Computed values

Calculations on a Hf atom (bonded to 6 O at 1.98 to 2.44 Å; 2.5 Å from the defect's centre; 1.3 Å into the amorphous HfO2 from the SiO2/HfO2 interface nearest the channel's upper face) at an O vacancy (charge 0; 0.1 Å into the amorphous HfO2 from the SiO2/HfO2 interface nearest the channel's upper face) in a stack of HfO<sub>2</sub>/SiO<sub>2</sub> gate stack on Si(001) with r²SCAN ΔSCF on HSE06 geometries (remark: atoms' shifts narrowly missed their lab check; one small model of the interface; includes a wider rearrangement of the stack; atoms move off their sites; a final state kept from drawing electrons into an empty level; the frozen core made Hf's shifts 21% too large in test molecules) yield a Hf 4f core-electron binding energy shift (ΔCEBE), zeroed at the interior average of the amorphous HfO<sub>2</sub> film without the defect of 0.25 eV.

With HSE06 ΔSCF on r²SCAN geometries, we obtain for the vacancy–H complex (V<sub>O</sub>–H<sub>i</sub>) in HfO<sub>4</sub>Si (I4<sub>1</sub>/amd, no. 141) (charge -3, atom: Hf with 1 H at 1.87 Å, 6 O at 2.21 to 2.73 Å, 1 Si at 2.52 Å and 1 Hf at 3.05 Å, 1.5 Å from the defect) (remark: such values missed their lab check, which had only other elements; the frozen core may make Hf's shifts 10 to 20% too large) a Hf 4f binding energy shift with respect to the pristine bulk of -4.18 eV.

With r²SCAN ΔSCF, we obtain for the Sc–vacancy complex (Sc<sub>Hf</sub>–V<sub>O</sub>) in ordered Hf<sub>0.5</sub>Zr<sub>0.5</sub>O<sub>2</sub> (Pc, no. 7) (polar orthorhombic phase, Hf and Zr in alternate (001) planes, charge -1, on the O site with 2 Hf at 2.13 to 2.25 Å and 2 Zr at 2.13 to 2.26 Å, atom: Hf with 6 O at 2.05 to 2.19 Å, 2.1 Å from the defect) (remark: such values missed their lab check, which had only other elements; the frozen core may make Hf's shifts 10 to 20% too large) a Hf 4f binding energy shift with respect to the pristine bulk of -1.00 eV, an initial-state contribution to the Hf 4f core-level shift relative to the perfect crystal of -0.53 eV and a screening contribution to the Hf 4f binding-energy shift with respect to the pristine crystal of -0.47 eV.

Calculations on the Ba–vacancy complex (Ba<sub>Hf</sub>–V<sub>O</sub>) in monoclinic HfO<sub>2</sub> (P2<sub>1</sub>/c, no. 14) (charge -2, on the O site with 3 Hf at 2.04 to 2.14 Å, atom: Hf with 6 O at 2.10 to 2.32 Å, 2.0 Å from the defect) with PBEsol ΔSCF on r²SCAN geometries (remark: such values missed their lab check, which had only other elements; the frozen core may make Hf's shifts 10 to 20% too large) yield a Hf 4f binding energy shift with respect to the pristine bulk of -0.95 eV.

Calculations on Hf on La's site next to interstitial O in hexagonal La2O3 (P-3m1) (charge +1, on the O site with 6 La at 2.73 Å, atom: Hf with 6 O at 2.06 to 2.24 Å, part of the defect) with PBEsol ΔSCF on r²SCAN geometries (remark: such values missed their lab check, which had only other elements; the frozen core may make Hf's shifts 10 to 20% too large) yield a ΔE<sub>B</sub>(Hf 4f) relative to Hf_La (q = +1) of 0.08 eV.

With PBEsol ΔSCF on HSE06 geometries, we obtain for a Hf atom (bonded to 7 O at 2.05 to 2.60 Å and 1 Cl at 2.52 Å; bonded to the added Cl; 0.8 Å into the orthorhombic Hf0.5Zr0.5O2 from the interface) at an O vacancy with added Cl (charge -1; 0.6 Å into the orthorhombic Hf0.5Zr0.5O2 from the interface) in a stack of o-Hf<sub>0.5</sub>Zr<sub>0.5</sub>O<sub>2</sub>(100)/a-SiO<sub>2</sub> heterostructure (remark: atoms' shifts narrowly missed their lab check; one small model of the interface; the alloy is an ordered stand-in; the frozen core made Hf's shifts 21% too large in test molecules) a Hf 4f binding-energy shift relative to the defect-free orthorhombic Hf<sub>0.5</sub>Zr<sub>0.5</sub>O<sub>2</sub> mean line of -0.09 eV, an initial-state part of the Hf 4f shift relative to the mean line inside the orthorhombic Hf<sub>0.5</sub>Zr<sub>0.5</sub>O<sub>2</sub> without the defect of 0.39 eV and a final-state (screening) component of the Hf 4f binding-energy shift with respect to the mean peak position inside the orthorhombic Hf<sub>0.5</sub>Zr<sub>0.5</sub>O<sub>2</sub> without the defect of -0.48 eV.

Calculations on a Hf atom (bonded to 5 O at 2.02 to 2.21 Å, 1 H at 2.14 Å and 1 N at 2.42 Å; bonded to the added H; 2.5 Å into the amorphous HfO2 from the electrode's outer plane) at interstitial H (1.6 Å into the amorphous HfO2 from the electrode's outer plane) in a stack of amorphous HfO<sub>2</sub> film with TiN(001) top and bottom electrodes with PBEsol ΔSCF on r²SCAN geometries (remark: atoms' shifts narrowly missed their lab check; one small model of the interface; the stack has a lower, rebuilt form; includes a wider rearrangement of the stack; atoms move off their sites; without the defect, a final state screened by an electron from the metal, up to 1 eV under the poorly screened one; a final state screened by an electron from the metal, up to 1 eV under the poorly screened one; the frozen core made Hf's shifts 21% too large in test molecules) yield a ΔBE (Hf 4f, same atom, with defect minus without) of 0.83 eV, a Hf 4f core-level shift in the initial-state approximation, with respect to the same atom in the absence of the defect of 0.68 eV and a screening part of the defect-induced Hf 4f core-level shift (same atom, with vs. without the defect) of 0.15 eV.